Simulation summary

## CsSc5Hf2Se6S6 (C2/m)
r²SCAN+rVV10 results
computed least direct gap: 1.91 eV